Calculated properties

- Cs$_2$SrMgBi$_2$ (P$\bar{4}$m2), neutral interstitial Bi (Bi$_\text{i}$), calculated in a cell of 24 atoms: r²SCAN maximum atomic displacement in the host lattice 1.487 Å
- ScRhNi$_2$B (P4/mmm), neutral interstitial O (O$_\text{i}$), calculated in a cell of 30 atoms: r²SCAN maximum atomic displacement in the host lattice 0.303 Å